First-principles data

| Compound | Symmetry | System | experiment | Theory | Remark | Result |
|---|---|---|---|---|---|---|
| YVB4 | Pmmm | - | - | PET-OMAD-S (machine-learned potential) | - | volume 9.7 Å³/atom |
| HfZrI8 | P2 | - | - | PBE+D3(BJ) | - | volume 39.8 Å³/atom |
| TiTa2W3 | P2/m | (100) in-plane biaxial strain of +2.4% | - | r2SCAN | - | longest distance from W to its first shell of neighbours 3.268 Å; strain normal to the (100) plane -2.138 % |
| AlB4P5 | R3m | - | - | PET-MAD-S 1.6 (machine-learned potential) | - | formation energy -0.37 eV/atom |
| fluorite-type CoSi2 | Fm-3m | +1% uniaxial strain along [111] | - | PBEsol | without LO-TO splitting | highest zone-center phonon frequency 344 cm-1 |
| MnZnHf2O6 | R3 | - | - | PET-OMat-S (machine-learned potential) | - | elastic constant C44 29.29 GPa; Poisson's ratio (Hill average) 0.361; longitudinal speed of sound in a polycrystal 5.105 km/s; transverse speed of sound in a polycrystal 2.378 km/s; elastic Debye temperature 346.4 K |
| neodymium oxyselenide | P-3m1 | (0001) plane strained biaxially by +2%, remaining dimensions unchanged | - | PBEsol | - | density of states within about 0.2 eV of the Fermi level 5.150 states/eV per atom; spin polarisation near the Fermi level 100 %; largest spin moment on one atom 3.028 μB |
| La2ScInO6 | P21/c | strained +2.25% in shear between [010] and [001] | - | PBE | - | mean electron effective mass 0.59 m_e |
| Si5GeN8 | Pm | (001) plane strained biaxially by +4.5%, remaining dimensions unchanged | - | PBE | - | mean distance to the nearest neighbour 1.789 Å; shortest distance from N to its first shell of neighbours 1.751 Å; longest distance from N to its first shell of neighbours 1.900 Å |
| InGaAsSb | Pmm2 | at a pressure of 6 GPa | - | LDA | - | volume 25.7 Å³/atom |
| InAlSb2 | P-4m2 | - | - | PBEsol | - | hole mass (harmonic mean over directions) 0.080 m_e |
| NbBSi2 | R3m | +3% biaxial strain in the (0001) plane | - | optB88-vdW | - | density of states within about 0.2 eV of the Fermi level 0.526 states/eV per atom; mean Fermi velocity 4.594 10⁵ m/s |
| Fe3Mn5Pt8 | Amm2 | - | - | PET-OMat-S (machine-learned potential) | not the ground state | formation energy -0.31 eV/atom |
| Li3MnNi2O6 | C2/m | - | - | PBE+U | - | theoretical gap between filled and empty bands at the mesh's k-points, which can be wider than the band gap (0 if under 0.1 eV) 0.00 eV |
| rock-salt SiC | Fm-3m | - | SiC (cubic, beta, F-43m): formation enthalpy = -65.3 kJ/mol (298.15 K) | LDA | - | formation energy 0.36 eV/atom |
| Ti3Ta5C4 | P3m1 | - | - | PET-OMat-S (machine-learned potential) | - | volume 13.5 Å³/atom |
| AuBiSn2 | P-3m1 | - | - | PBE | doubtful: it includes the strain energy of another functional's geometry | formation energy -0.03 eV/atom |
| InGaSeTe | Fmmm | (001) in-plane biaxial strain of +0.75% | - | r2SCAN | - | lattice constant a 6.634 Å; lattice constant b 11.85 Å; lattice constant c 11.83 Å; density 5.590 g/cm³; mean distance to the nearest neighbour 2.712 Å; shortest distance from Ga to its first shell of neighbours 2.441 Å |
| BaCaHf2O6 | P4/mmm | - | - | LAK | - | mean electron effective mass 0.51 m_e |
| ZrSnSe4 | P-4m2 | - | - | PET-MAD-S 1.6 (machine-learned potential) | - | volume 25.7 Å³/atom |
| Mg2Ge2N3Cl3 | R3 | +3.6% biaxial strain in the (10-10) plane | - | PBEsol | doubtful | hole mass (harmonic mean over directions) 0.893 m_e |
| ZrSi2O6 | C222 | - | - | r2SCAN | doubtful: it includes the strain energy of another functional's geometry | formation energy -3.17 eV/atom |
| HfNb2N3 | P-3m1 | - | - | PET-MAD-S 1.6 (machine-learned potential) | - | volume 11.1 Å³/atom |
| Na2CrFeF6 | C2/m | - | - | CHGNet 0.3.0 (machine-learned potential) | - | volume 12.4 Å³/atom |